First-principles data

the gas-phase protolysis YCl3 + H2O2 → Y(OOH)Cl2 + HCl
functional: PW6B95-D3(BJ)//ωB97X-D3(BJ)
remark: the same calculation in ωB97M-V missed its lab check on transition metals' reaction enthalpies
heat of reaction ΔH at 298 K: 3.5 kJ/mol

the gas-phase dissociation SnMe3(NCO) → SnMe3 + NCO
functional: CCSD(T)//ωB97X-D3(BJ)
remark: not checked against measurements
ΔE_diss(0 K): 4.28 eV

amorphous InGaO_x (In/Ga = 1/2), Ga atom (bonded to 4 O; 3.99 Å from the defect) at an O vacancy holding one H (charge -1; as H on metal; the missing O was bonded to 1 In and 3 Ga; nearest metals Ga at 1.7 Å, Ga at 1.9 Å, Ga at 2.2 Å, In at 2.5 Å and Ga at 3.4 Å)
functional: r2SCAN meta-GGA
remark: not checked against measurements; a learned potential made the glass; it may ionize in a larger cell; metals trap two of the electrons, and in HSE06 such forms are almost never as stable as charge +1; without the cell's charged background, about 0.2 eV higher per unit of positive charge; with the core hole its sign may differ
initial-state contribution to the Ga 1s binding energy shift from the average over Ga atoms in the defect-free film: 0.16 eV
initial-state chemical shift of the Ga 1s XPS binding energy from the same atom's defect-free value: -0.01 eV

diniobium nitride (No. 162), Sn-for-N substitution (Sn_N), lowest-energy inequivalent site, rich limits bounded by the elemental phases or spontaneous vacancy formation, competing compounds not considered
functional: optB86b-vdW on r2SCAN geometries
remark: not checked against measurements
heat of solution of bulk tin at the Nb-rich limit: 6.00 eV
heat of solution of bulk tin at the N-rich limit: 9.15 eV

gas-phase formation of Rh(OOH)F₅ and HF from RhF₆ and H₂O₂ by protonolysis
functional: ωB97M-V//ωB97X-D3(BJ)
Eckart tunnelling correction factor at the highest transition state, 100 °C, quartet path: 1
Eckart tunnelling correction factor at the highest transition state, 200 °C, quartet path: 1
Eckart tunnelling correction factor at the highest transition state, 300 °C, quartet path: 1
Eckart tunnelling correction factor at the highest transition state, 400 °C, quartet path: 1

reaction HfCpCl3* → HfCl3* + (Cp)* on Si-terminated HfSi(210) (axes b < c < a)
functional: optB88-vdW//rev-vdW-DF2
remark: this method puts whole depositions too far uphill
reaction energy with each species adsorbed separately: -0.06 eV

fluorinated (1̄11) facet of m-HfO₂ (θ_F = 18.3 nm⁻²), surface O atom (bonded to 3 Hf; 3.2 Å below the adsorbate-free surface's top heavy atom; one of 2 alike) beside intact adsorbed Ta(NMe2)5, adsorbed at an areal density of 0.76/nm²
functional: PBEsol ΔSCF on r2SCAN+rVV10 geometries
remark: its lab check passed, but had no case like this; the surface is metastable, as it has a lower form; a bond of the surface opens
BE(O 1s) relative to E_vac of the surface prior to adsorption (single-line experimental calibration): 537.58 eV
binding energy offset of the oxygen 1s photoemission peak from the substrate's own peak: -0.25 eV

Si₃H₈ adsorbed on Si-terminated Mo₃Si(110) precovered with 5.9 I per nm², 1.35 nm² surface supercell
functional: r2SCAN+rVV10//rev-vdW-DF2
remark: a rough estimate, and no saddle
E_pen through the adlayer (relative to the gas phase): 0.74 eV

A-type lanthanum oxide, pair made of an Y-for-La substitution and an Y-for-La substitution (Y_La–Y_La), charge 0, atom: O with 2 Y at 2.24 to 2.33 Å and 2 La at 2.35 Å, 2.2 Å from the defect
functional: r2SCAN ΔSCF
remark: such values missed their lab check
O 1s core-level shift relative to the same site in the perfect crystal: 0.02 eV
O 1s XPS chemical shift vs. the mean of all oxygen sites in the defect-free crystal: 0.15 eV
initial-state component of the oxygen 1s XPS chemical shift, referenced to the same crystallographic site in the defect-free host: -0.11 eV
core-hole screening component of the oxygen 1s XPS chemical shift vs. the same crystallographic site in the defect-free crystal: 0.13 eV

HfZrO4 (Pc), W on Hf's site next to interstitial H, net spin 1 μB at charge 0 and 2 μB at charge -1, in a metastable form at charge -1
functional: HISS
remark: such values missed their lab check
vertical defect-to-conduction-band transition energy, initial charge -1: 3.30 eV

vapor-phase conversion of RhCl(CO) into RhHBrCl(CO) via HBr oxidative addition
functional: ωB97M-V//ωB97X-D3(BJ)
κ(Eckart, 100 °C) at the highest triplet-path TS: 1.2
κ(Eckart, 200 °C) at the highest triplet-path TS: 1.1
κ(Eckart, 300 °C) at the highest triplet-path TS: 1.1
κ(Eckart, 400 °C) at the highest triplet-path TS: 1.1

paratellurite (tellurium dioxide), Gd-for-Te substitution (Gd_Te)
functional: HSE06 hybrid DFT
remark: a charge may not be stable; not checked against measurements
most positive thermodynamically stable charge state: 3 e

dimerized Ge(100) (2×1) fully covered by OH/H pairs, one per dimer, with the OH groups in line along one side of the row, Ru atom (in HO4Ru; bonded to 4 O) of reacted RuO4 (turned into HO4Ru (with H from the slab, on Ge)), adsorbed at an areal density of 0.78/nm²
functional: r2SCAN ΔSCF on r2SCAN+rVV10 geometries
remark: its lab check passed, but had no case like this; its calibration, in a metal, may not carry over; other products may be lower; less sure, as electrons probably drifted into a level that the hole pulls down; less sure for a transition metal in a compound
BE(Ru 3d5/2) relative to E_vac of the surface prior to adsorption (single-line experimental calibration): 287.23 eV

P on Si's site with added H near the interface of HfO2 on Si(001), 0.4 Å into the Si from interface 1, the upper (001) face of Si against HfO2
functional: HSE06 hybrid DFT
remark: one site in one model; the passivant doesn't stay bonded at the defect; includes a wider rearrangement of the stack; not checked against measurements
binding energy E_b referenced to an isolated H atom, positive for a bound state, with the defect charge unchanged at -1: 0.75 eV

gaseous NiH(iPr-amd)⁺, quartet, cation of: (N,N'-diisopropylacetamidinato)hydridonickel
functional: ωB97X-D3(BJ)
remark: a ground state's spin is unsure
central atom–ligand distance d(Ni–H): 1.516 Å
central atom–ligand distance d(Ni–N): 2.013 Å
H–Ni–N interatomic angle: 122 deg
N–Ni–N angle: 65 deg

TiAl (P4/mmm), free-standing 1.27 nm thick (110) film, indices of the four-atom cell, 9 atomic layers, both faces Al-terminated
functional: PBEsol on rescaled r2SCAN geometries
remark: a lower magnetic state may have been missed
N(E_F): 0.819 states/(eV atom)

amorphous GeO2, one NH3 molecule, at one cell's lowest site, centred 2.45 Å from the nearest atom of the undisturbed glass, closest contact H to O 1.96 Å, at rest
functional: r2SCAN+rVV10
remark: a learned potential made the glass
7th largest harmonic wavenumber of the guest species with the host immobilized: 830 cm⁻¹
8th largest harmonic wavenumber of the guest species with the host immobilized: 810 cm⁻¹
9th largest harmonic wavenumber of the guest species with the host immobilized: 400 cm⁻¹
10th largest harmonic wavenumber of the guest species with the host immobilized: 280 cm⁻¹
11th largest harmonic wavenumber of the guest species with the host immobilized: 220 cm⁻¹
12th largest harmonic wavenumber of the guest species with the host immobilized: 200 cm⁻¹

the reaction Rh(acac)(cod)* → Rh(CH3C(O)CHC(CH2)O)(cod)* + H* on Rh(111) precovered with 11.4 Al per nm², 1.57 nm² cell, acac: acetylacetonate, cod: 1,5-cyclooctadiene
functional: r2SCAN+rVV10//rev-vdW-DF2
remark: the same calculation in rev-vdW-DF2 missed its lab check on clean surfaces' barriers; a bond is so stretched that an adsorbate may be little more than its pieces; the layer has a lower arrangement that the search missed; the surface itself rearranges; the search may have missed a lower arrangement of the layer; the slab's lower magnetic state isn't used
activation energy from the adsorbed reactant: 1.33 eV

reaction Al(hfac)(CH3)* → Al(CH3)* + hfac* on Al/Cu-terminated θ-CuAl2(101), hfac: hexafluoroacetylacetonate
functional: harmonic transition-state theory on optB88-vdW//rev-vdW-DF2
remark: the same calculation in rev-vdW-DF2 missed its lab check on barriers; the surface itself rearranges; the saddle has no imaginary mode on a rigid slab
log10 of the site-normalized backward rate constant in s⁻¹ at unit coverages, 300 °C: 10.1

niobium phosphide (No. 109), free-standing (112) slab, 1.09 nm thick,, asymmetric slab of 10 atomic layers, ordered H adlayer (3.4 atoms/nm²) on the Nb-terminated top surface
functional: RPBE on rescaled r2SCAN geometries
remark: not checked against measurements
surface binding energy per adsorbed H atom with respect to ½ H₂ (negative if favourable, not ZPE-corrected): -0.71 eV

CH3CH2SH on pristine GaSb(110), molecular adsorption, coverage 0.63 nm⁻²
functional: r2SCAN+rVV10
adsorbate net charge from Bader analysis: 0.08 e
change in vacuum level on adsorption: -0.46 eV

decomposition of Si₃H₈* to SiH₃SiHSiH₃* + H* over silicon-terminated NbSi₂(101̄2) with preadsorbed chlorine (9.1 atoms/nm²), 1.53 nm² surface supercell
functional: harmonic transition-state theory on RPBE//rev-vdW-DF2
remark: the layer has a lower arrangement that the search missed; the barrier may be too high, as the path starts above the reactants' lowest state; the surface itself rearranges; the layer rearranges into a higher form than its reference, and a lower one may exist; the search may have missed a lower arrangement of the layer; may include a further rebuilding of the surface
log10(s_r) at 300 °C, with s_r the reactive sticking coefficient without blocking by the layer: -32.0

alpha-beryllium oxide, Bi-for-Be substitution (Bi_Be)
functional: DD-RSH-CAM
ZPL energy for hole capture by the 0 charge state: 7.60 eV
relaxation energy for hole capture in charge state 0: 1.53 eV
⟨ħω⟩ (h⁺ capture, initial q = 0): 89 meV
lower limit on the Huang–Rhys factor for hole capture by a center of charge 0: 17.2
classical barrier for nonradiative hole capture in charge state 0: 6.04 eV
photoluminescence peak energy for radiative recombination of a valence-band hole with the defect in charge state 0: 6.07 eV

single Ir atom adsorbed on V(110)
functional: RPBE
remark: the same calculation in r2SCAN+rVV10 missed its lab check on barriers; the slab's magnetism may be an artefact
lowest hopping diffusion barrier: 0.475 eV